At the r2SCAN with semicore states level, an O atom (bonded to 1 In, 1 Ga and 1 Zn at 1.84 to 2.06 Å) in InGaZnO4 in the amorphous phase (pristine, quenched model 3) (remark: such values missed their lab check; a learned potential made the glass) shows a ¹⁷O C_Q of 5.07 MHz.